Compound	System	Method	Remark	E⁰ vs. standard hydrogen electrode [V]
half-reaction [Ir(OH)<sub>3</sub>(H<sub>2</sub>O)<sub>3</sub>]⁺(aq) + H⁺(aq) + e⁻ → [Ir(OH)<sub>2</sub>(H<sub>2</sub>O)<sub>4</sub>]⁺(aq)	-	PBE0-D3(BJ)/SMD//B3LYP-D4 with 12 explicit outer waters	the method's mean absolute error on like measurements is 0.19 V	0.94
aqueous half-reaction [Ru(NH3)5(H2O)]³⁺ + e⁻ ⇌ [Ru(NH3)5(H2O)]²⁺	-	r²SCAN-D4/SMD//B3LYP-D4 with 12 explicit outer waters	the method's mean absolute error on like measurements is 0.30 V	-0.10
aqueous half-reaction [MoF(OH)3(H2O)2] + e⁻ ⇌ [MoF(OH)3(H2O)2]⁻	-	PBE0-D3(BJ)/SMD//B3LYP-D4 with 12 explicit outer waters	the method's mean absolute error on like measurements is 0.19 V	-0.36
aqueous half-reaction [AuCl(H2O)3]²⁺ + 2 e⁻ ⇌ [AuCl(H2O)] + 2 H2O	-	ωB97M-V/SMD//B3LYP-D4 with no outer waters and a literature proton hydration energy	this method missed its lab check; the method's mean absolute error on like measurements is 0.49 V	2.17
half-reaction [SnCl(OH)<sub>4</sub>(H<sub>2</sub>O)]⁻(aq) + 2 H⁺(aq) + 2 e⁻ → [SnCl(OH)<sub>2</sub>]⁻(aq) + 3 H<sub>2</sub>O	-	PBE0-D3(BJ)/SMD//B3LYP-D4 with no outer waters	the same calculation in ωB97M-V/SMD missed its lab check; the method's mean absolute error on like measurements is 0.38 V	0.39
aqueous half-reaction [RuO2F2(H2O)2] + 2 H⁺ + 2 e⁻ ⇌ [RuF2(OH)2(H2O)2]	-	r²SCAN-D4/SMD//B3LYP-D4 with 12 explicit outer waters	the method's mean absolute error on like measurements is 0.30 V	0.97
the aqueous half-reaction [Pd(OH)2(H2O)4]²⁺ + 2 e⁻ ⇌ [Pd(OH)2(H2O)2] + 2 H2O	-	ωB97M-V/C-PCM//B3LYP-D4 with no outer waters and a literature proton hydration energy	the same calculation in ωB97M-V/SMD missed its lab check	2.13
aqueous half-reaction [Cu(C4H4O6)(H2O)3] + e⁻ ⇌ [Cu(C4H4O6)(H2O)2]⁻ + H2O	ligand, in any protonation state: L-tartrate	ωB97M-V/SMD//B3LYP-D4 with no outer waters and a literature proton hydration energy	this method missed its lab check; the method's mean absolute error on like measurements is 0.49 V	0.19
aqueous half-reaction [Cu(C10H12N2O8)]²⁻ + H2O + e⁻ ⇌ [Cu(C10H12N2O8)(H2O)]³⁻	ligand, in any protonation state: ethylenediaminetetraacetate	ωB97M-V/SMD//B3LYP-D4 with no outer waters and a literature proton hydration energy	this method missed its lab check; the method's mean absolute error on like measurements is 0.49 V	-0.81
[VOF<sub>2</sub>(H<sub>2</sub>O)<sub>3</sub>]⁺/⁰ couple in water	-	r²SCAN-D4/SMD//B3LYP-D4 with 12 explicit outer waters	the method's mean absolute error on like measurements is 0.30 V	0.65
[RuF(OH)<sub>2</sub>(H<sub>2</sub>O)<sub>3</sub>]⁺/⁰ couple in water	-	ωB97M-V/SMD//B3LYP-D4 with 12 explicit outer waters	the method's mean absolute error on like measurements is 0.19 V	1.02
aqueous half-reaction [MoO2F3(OH)]²⁻ + e⁻ ⇌ [MoO2F3(OH)]³⁻	-	ωB97M-V/SMD//B3LYP-D4 with 12 explicit outer waters	the method's mean absolute error on like measurements is 0.19 V	-0.47
aqueous half-reaction [TiCl2(H2O)4]²⁺ + e⁻ ⇌ [TiCl2(H2O)4]⁺	-	ωB97M-V/SMD//B3LYP-D4 with no outer waters and a literature proton hydration energy	this method missed its lab check; the method's mean absolute error on like measurements is 0.49 V	1.66
aqueous half-reaction [Pt(OH)2(H2O)4]²⁺ + 2 H⁺ + 2 e⁻ ⇌ [Pt(H2O)4]²⁺ + 2 H2O	-	ωB97M-V/SMD//B3LYP-D4 with 12 explicit outer waters plus a DLPNO-CCSD(T) correction found without them	the method's mean absolute error on like measurements is 0.09 V	1.01
aqueous half-reaction [Ru(NH3)(H2O)5]⁴⁺ + e⁻ ⇌ [Ru(NH3)(H2O)5]³⁺	-	PBE0-D3(BJ)/SMD//B3LYP-D4 with no outer waters and a literature proton hydration energy	the same calculation in ωB97M-V/SMD missed its lab check; the method's mean absolute error on like measurements is 0.38 V	2.78
the aqueous half-reaction [VO(OH)2(H2O)2] + H2O + H⁺ + e⁻ ⇌ [V(OH)3(H2O)3]	-	PBE0-D3(BJ)/SMD//B3LYP-D4 with no outer waters	the same calculation in ωB97M-V/SMD missed its lab check; the method's mean absolute error on like measurements is 0.38 V	0.08
the aqueous half-reaction [V(OH)2(H2O)4]⁺ + H⁺ + e⁻ ⇌ [V(OH)(H2O)5]⁺	-	r²SCAN-D4/SMD//B3LYP-D4 with no outer waters	the same calculation in ωB97M-V/SMD missed its lab check; the method's mean absolute error on like measurements is 0.26 V	-0.72
aqueous half-reaction [Cr(OH)2(H2O)4]⁺ + H⁺ + e⁻ ⇌ [Cr(OH)(H2O)4]⁺ + H2O	-	PBE0-D3(BJ)/SMD//B3LYP-D4 with no outer waters	the same calculation in ωB97M-V/SMD missed its lab check; the method's mean absolute error on like measurements is 0.38 V	-0.09
the aqueous half-reaction [MoO3F2(H2O)]²⁻ + e⁻ ⇌ [MoO2F2(OH)2]³⁻	-	ωB97M-V/C-PCM//B3LYP-D4 with no outer waters and a literature proton hydration energy	the same calculation in ωB97M-V/SMD missed its lab check	-1.61
aqueous half-reaction [MoO2(H2O)4]²⁺ + e⁻ ⇌ [MoO(OH)2(H2O)3]⁺	-	r²SCAN-D4/SMD//B3LYP-D4 with 12 explicit outer waters	the method's mean absolute error on like measurements is 0.30 V	0.10
aqueous half-reaction [TeO2(OH)4]²⁻ + 2 H⁺ + 2 e⁻ ⇌ [TeO2(OH)2]²⁻ + 2 H2O	-	r²SCAN-D4/SMD//B3LYP-D4 with 12 explicit outer waters	the method's mean absolute error on like measurements is 0.30 V	0.82
the aqueous half-reaction [Cu(OH)(H2O)5]⁺ + H⁺ + e⁻ ⇌ [Cu(H2O)4]⁺ + 2 H2O	-	ωB97M-V/SMD//B3LYP-D4 with no outer waters	this method missed its lab check; the method's mean absolute error on like measurements is 0.49 V	0.93
aqueous half-reaction [Cu(NO3)(H2O)5]⁺ + e⁻ ⇌ [Cu(NO3)(H2O)3] + 2 H2O	ligand, in any protonation state: nitrate	PBE0-D3(BJ)/SMD//B3LYP-D4 with 12 explicit outer waters	the method's mean absolute error on like measurements is 0.19 V	0.27
aqueous half-reaction [Co(H2PO4)(H2O)5]²⁺ + e⁻ ⇌ [Co(H2PO4)(H2O)5]⁺	ligand, in any protonation state: phosphate	PBE0-D3(BJ)/SMD//B3LYP-D4 with no outer waters and a literature proton hydration energy	the same calculation in ωB97M-V/SMD missed its lab check; the method's mean absolute error on like measurements is 0.38 V	2.47
aqueous half-reaction [CrO3F2]²⁻ + H2O + 3 H⁺ + 3 e⁻ ⇌ [CrF2(OH)3(H2O)]²⁻	-	ωB97M-V/SMD//B3LYP-D4 with 12 explicit outer waters	the method's mean absolute error on like measurements is 0.19 V	1.70
aqueous half-reaction [Ru(NH3)(H2O)5]³⁺ + e⁻ ⇌ [Ru(NH3)(H2O)5]²⁺	-	PBE0-D3(BJ)/SMD//B3LYP-D4 with no outer waters and a literature proton hydration energy	the same calculation in ωB97M-V/SMD missed its lab check; the method's mean absolute error on like measurements is 0.38 V	0.64
aqueous half-reaction [Ce(OH)(H2O)7]³⁺ + H2O + e⁻ ⇌ [Ce(OH)(H2O)8]²⁺	-	ωB97M-V/SMD//B3LYP-D4 with 12 explicit outer waters	the method's mean absolute error on like measurements is 0.19 V	1.57
aqueous half-reaction [Cu(OH)3(H2O)2]⁻ + H⁺ + e⁻ ⇌ [Cu(OH)2]⁻ + 3 H2O	-	r²SCAN-D4/SMD//B3LYP-D4 with 12 explicit outer waters	the method's mean absolute error on like measurements is 0.30 V	0.26
the aqueous half-reaction [MoOF2(OH)2]⁻ + H2O + H⁺ + e⁻ ⇌ [MoF2(OH)3(H2O)]⁻	-	ωB97M-V/C-PCM//B3LYP-D4 with no outer waters	the same calculation in ωB97M-V/SMD missed its lab check	-0.46
the aqueous half-reaction [CuO(H2O)4]⁺ + e⁻ ⇌ [Cu(OH)2(H2O)3]	-	LC-ωPBE-D3(BJ)/SMD//B3LYP-D4 with no outer waters and a literature proton hydration energy	the same calculation in ωB97M-V/SMD missed its lab check; the method's mean absolute error on like measurements is 0.44 V	1.77
[Mo(OH)<sub>3</sub>(H<sub>2</sub>O)<sub>3</sub>]⁺/⁰ couple in water	-	PBE0-D3(BJ)/SMD//B3LYP-D4 with 12 explicit outer waters	the method's mean absolute error on like measurements is 0.19 V	-0.42
aqueous half-reaction [Fe(C6H5O7)(H2O)3] + e⁻ ⇌ [Fe(C6H5O7)(H2O)3]⁻	ligand, in any protonation state: citrate	r²SCAN-D4/SMD//B3LYP-D4 with 12 explicit outer waters	the method's mean absolute error on like measurements is 0.30 V	-0.01